| Crystal | Space group | Case | Functional | Remark | Mean electron effective mass [m_e] |
|---|---|---|---|---|---|
| orthorhombic I2O4Pb3Se | Amm2 | - | HSE06 hybrid DFT | - | 0.45 |
| trigonal F2O6P2Se | P-3 | - | SCAN+rVV10 | doubtful | 3.58 |
| cubic LiRhSiTi | F-43m | - | DFT (PBEsol) | - | 0.71 |
| tetragonal GaLiO4Zn2 | I-42m | - | DFT (PBEsol) | - | 0.27 |
| monoclinic MgO12Si4Zn3 | C2 | - | r2SCAN meta-GGA | - | 0.48 |
| Cs3KH4O4 | P1 | - | r2SCAN meta-GGA | - | 0.40 |
| trigonal As2B2GaSb | P3m1 | - | DFT (PBEsol) | doubtful | 0.16 |
| rhombohedral Al2As3In3P2 | R3m | - | r2SCAN meta-GGA | - | 0.08 |
| monoclinic MgO7Sb2Zn | C2 | - | DFT-LDA | - | 0.28 |
| monoclinic CCa2I2N2 | C2/m | - | DFT (PBEsol) | - | 0.75 |
| Na2Mg2PSb | P4mm | - | TPSS | - | 0.23 |
| rhombohedral BiBr6Li2Tl | R-3 | - | DFT-LDA | doubtful | 0.55 |
| orthorhombic InN2Sc | Pmmm | - | DFT (PBEsol) | - | 0.32 |
| orthorhombic AuS3SrY | Cmcm | - | vdW-DF-cx | doubtful | 0.91 |
| trigonal Bi2F2STe | P3m1 | - | DFT-LDA | - | 0.41 |
| orthorhombic BaRaSe2 | Pmmn | 2 + 2 superlattice | DFT (PBEsol) | doubtful | 0.41 |
| monoclinic AcAgKScSe4 | P2/m | - | EV93 | doubtful | 0.65 |
| orthorhombic AlGa3P3Sb | Amm2 | - | r2SCAN meta-GGA | - | 0.31 |
| triclinic Ag2CdGeS2Se2 | P1 | - | PBEsol+U | - | 0.07 |
| tetragonal Cu2O2ScTe2Y | P4mm | - | DFT (PBEsol) | - | 1.16 |
| trigonal As6Ga5In | P3m1 | - | r2SCAN meta-GGA | - | 0.04 |
| monoclinic F8SiSr2 | C2/m | - | r2SCAN+D4 | - | 0.57 |
| Sr2BiTaO6 | C2/m | - | HLE17 | doubtful | 0.59 |
| monoclinic PtS2Se2Ti | Cm | - | rev-vdW-DF2 | doubtful: the gap is so narrow that the bands may be inverted | 0.40 |
| rhombohedral AlF6Rh | R-3 | - | r2SCAN meta-GGA | - | 4.65 |
| hexagonal HLaS | P-6m2 | - | DFT-LDA | - | 0.36 |
| Rb2TeS2 | Cmc21 | - | DFT (PBEsol) | - | 0.56 |
| rhombohedral AsRbSn | R3m | - | PBEsol+D3(BJ) | - | 0.08 |
| Sc2InAl2N5 | R-3m | - | r2SCAN meta-GGA | - | 0.47 |
| rhombohedral TlSnCl3 (thallium tin trichloride) | R-3 | - | r2SCAN+rVV10 | - | 0.85 |
| rhombohedral BrFILa | R3m | - | r2SCAN+D3(BJ) | doubtful | 3.36 |
| tetragonal C2In4SSe | I-4 | - | r2SCAN meta-GGA | - | 0.08 |